Computed values

Within r2SCAN meta-GGA, B22P3S4 (P-3m1) is found to have a bulk elastic modulus of 74 GPa.
Within r2SCAN meta-GGA, HfMo3O8 (P3m1) is found to have a bulk elastic modulus of 205 GPa.
DyNiSn4 (Cmmm) was studied in r2SCAN meta-GGA, where its bulk elastic modulus equals 72 GPa.
ordered FeSe1.5S0.5 (P21) was studied in r2SCAN+rVV10, where its bulk elastic modulus equals 136 GPa.